Crystal	Space group	Case	Theory	Result
hexagonal FeSn<sub>2</sub>	P6<sub>2</sub>22	wavelength: 555, thickness: 200	DFT (r2SCAN)	lowest principal plasma energy 3.59 eV; second-highest principal plasma energy divided by the highest 1; R at 555 nm 58 %; −ε′/ε″ (555 nm) 0.11; lightness L* 80.6; a* value 1
orthorhombic La<sub>4</sub>As<sub>3</sub>S	Cmmm	-	r²SCAN+rVV10	lowest principal plasma energy 3.33 eV; second-highest principal plasma energy divided by the highest 1; solar-weighted absorptance of a planar surface 67 %; light transmittance τ<sub>v</sub> of a layer of thickness 10 nm under daylight illumination 49 %; −ε′/ε″ (1550 nm) 3.21; R at 1550 nm 83 %
Sc3Se2S	Immm	-	DFT (r2SCAN)	lowest principal plasma energy 2.38 eV; second-highest principal plasma energy divided by the highest 0.78; solar-weighted absorptance of a planar surface 42 %; light transmittance τ<sub>v</sub> of a layer of thickness 10 nm under daylight illumination 67 %; −ε′/ε″ (633 nm) 0.96; R at 633 nm 64 %
trigonal Y<sub>2</sub>MgS<sub>3</sub>	P-3m1	-	DFT (r2SCAN)	lowest principal plasma energy 1.10 eV; second-highest principal plasma energy divided by the highest 1; solar-weighted absorptance of a planar surface 47 %; light transmittance τ<sub>v</sub> of a layer of thickness 10 nm under daylight illumination 39 %; −ε′/ε″ (633 nm) 0.00; R at 633 nm 45 %
Au2SmSi2	I4/mmm, no. 139	wavelength: 450, thickness: 10	DFT (r2SCAN)	lowest principal plasma energy 5.13 eV; second-highest principal plasma energy divided by the highest 0.99; R at 450 nm 50 %; −ε′/ε″ (450 nm) 0.00; lightness L* 76; a* value 0.00
2H-TaSe2	P63/mmc	-	DFT (r2SCAN)	lowest principal plasma energy 1.05 eV; second-highest principal plasma energy divided by the highest 1; solar-weighted absorptance of a planar surface 70 %; light transmittance τ<sub>v</sub> of a layer of thickness 10 nm under daylight illumination 66 %; −ε′/ε″ (633 nm) 0.00; R at 633 nm 23 %
tetragonal MgTiIn<sub>2</sub>	P4/mmm	wavelength: 633, thickness: 10	DFT (PBEsol)	lowest principal plasma energy 3.95 eV; second-highest principal plasma energy divided by the highest 0.93; R at 633 nm 51 %; −ε′/ε″ (633 nm) 0.00; lightness L* 76; a* value 1
rhombohedral ordered Zr<sub>0.8</sub>Ti<sub>0.2</sub>N	R-3m	-	DFT (r2SCAN)	lowest principal plasma energy 7.30 eV; second-highest principal plasma energy divided by the highest 0.99; solar-weighted absorptance of a planar surface 14 %; light transmittance τ<sub>v</sub> of a layer of thickness 10 nm under daylight illumination 66 %; −ε′/ε″ (633 nm) 6.03; R at 633 nm 92 %
orthorhombic Sr<sub>7</sub>In<sub>3</sub>N<sub>2</sub>	Cmmm	wavelength: 555, thickness: 200	DFT (PBEsol)	lowest principal plasma energy 1.85 eV; second-highest principal plasma energy divided by the highest 0.75; R at 555 nm 44 %; −ε′/ε″ (555 nm) 0.00; lightness L* 72.5; a* value 1
orthorhombic Nd<sub>4</sub>AsTe<sub>3</sub>	Cmmm	wavelength: 800, thickness: 10	DFT (PBEsol)	lowest principal plasma energy 3.23 eV; second-highest principal plasma energy divided by the highest 0.94; R at 800 nm 38 %; −ε′/ε″ (800 nm) 0.18; lightness L* 57; a* value -2
Sc3Se4	C2/m	-	r²SCAN+rVV10	lowest principal plasma energy 2.34 eV; second-highest principal plasma energy divided by the highest 0.96; solar-weighted absorptance of a planar surface 68 %; light transmittance τ<sub>v</sub> of a layer of thickness 10 nm under daylight illumination 60 %; −ε′/ε″ (633 nm) 0.00; R at 633 nm 23 %
HoTaC2	R-3m	wavelength: 633, thickness: 10	DFT (PBEsol)	lowest principal plasma energy 3.22 eV; second-highest principal plasma energy divided by the highest 0.93; R at 633 nm 51 %; −ε′/ε″ (633 nm) 0.00; lightness L* 76; a* value 0.00
tetragonal ScHfPd<sub>6</sub>	P4/mmm	-	DFT (r2SCAN)	lowest principal plasma energy 3.97 eV; second-highest principal plasma energy divided by the highest 1; solar-weighted absorptance of a planar surface 46 %; light transmittance τ<sub>v</sub> of a layer of thickness 200 nm under daylight illumination 0.00 %; −ε′/ε″ (555 nm) 0.00; R at 555 nm 59 %
cubic Li<sub>2</sub>AgIn	F-43m	-	DFT (r2SCAN)	lowest principal plasma energy 7.53 eV; second-highest principal plasma energy divided by the highest 1; solar-weighted absorptance of a planar surface 16 %; light transmittance τ<sub>v</sub> of a layer of thickness 10 nm under daylight illumination 67 %; −ε′/ε″ (350 nm) 0.00; R at 350 nm 37 %
monoclinic Tm<sub>5</sub>S<sub>7</sub>	C2/m	-	r²SCAN+rVV10	lowest principal plasma energy 1.01 eV; second-highest principal plasma energy divided by the highest 0.48; solar-weighted absorptance of a planar surface 76 %; light transmittance τ<sub>v</sub> of a layer of thickness 10 nm under daylight illumination 86 %; −ε′/ε″ (633 nm) 0.00; R at 633 nm 15 %
Pd5Te2	C2/m	-	DFT (r2SCAN)	lowest principal plasma energy 3.09 eV; second-highest principal plasma energy divided by the highest 0.94
tetragonal Al<sub>11</sub>S<sub>16</sub>	P-4m2	-	DFT (r2SCAN)	lowest principal plasma energy 2.00 eV; second-highest principal plasma energy divided by the highest 1; solar-weighted absorptance of a planar surface 80 %; light transmittance τ<sub>v</sub> of a layer of thickness 10 nm under daylight illumination 93 %; −ε′/ε″ (633 nm) 0.00; R at 633 nm 14 %
cubic Fe<sub>2</sub>MoAl	Fm-3m	wavelength: 633, thickness: 10	DFT (r2SCAN)	lowest principal plasma energy 2.99 eV; second-highest principal plasma energy divided by the highest 1; R at 633 nm 56 %; −ε′/ε″ (633 nm) 0.00; lightness L* 79; a* value 2
L21 Co<sub>2</sub>FeSn	-	-	DFT (r2SCAN)	lowest principal plasma energy 6.06 eV; second-highest principal plasma energy divided by the highest 1; solar-weighted absorptance of a planar surface 41 %; light transmittance τ<sub>v</sub> of a layer of thickness 10 nm under daylight illumination 27 %; −ε′/ε″ (633 nm) 0.24; R at 633 nm 64 %
kotulskite (PdTe)	P6<sub>3</sub>/mmc	wavelength: 800, thickness: 10	DFT (PBEsol)	lowest principal plasma energy 5.40 eV; second-highest principal plasma energy divided by the highest 0.78; R at 800 nm 75 %; −ε′/ε″ (800 nm) 0.99; lightness L* 90; a* value -7
monoclinic Sc<sub>2</sub>ZrN<sub>3</sub>	C2/m	-	DFT (r2SCAN)	lowest principal plasma energy 5.59 eV; second-highest principal plasma energy divided by the highest 1; solar-weighted absorptance of a planar surface 40 %; light transmittance τ<sub>v</sub> of a layer of thickness 10 nm under daylight illumination 94 %; −ε′/ε″ (633 nm) 1.05; R at 633 nm 46 %
orthorhombic YHfNi	Cmcm	wavelength: 633, thickness: 10	r²SCAN+rVV10	lowest principal plasma energy 1.24 eV; second-highest principal plasma energy divided by the highest 0.90; R at 633 nm 50 %; −ε′/ε″ (633 nm) 0.00; lightness L* 76; a* value -1
CaCu6Ge2	P4/mmm	wavelength: 555, thickness: 200	DFT (PBEsol)	lowest principal plasma energy 5.28 eV; second-highest principal plasma energy divided by the highest 1; R at 555 nm 57 %; −ε′/ε″ (555 nm) 0.42; lightness L* 81.1; a* value 2
Ca3N	P-3m1	wavelength: 1064, thickness: 10	DFT (PBEsol)	lowest principal plasma energy 0.67 eV; second-highest principal plasma energy divided by the highest 1; R at 1064 nm 66 %; −ε′/ε″ (1064 nm) 0.40; lightness L* 63; a* value 7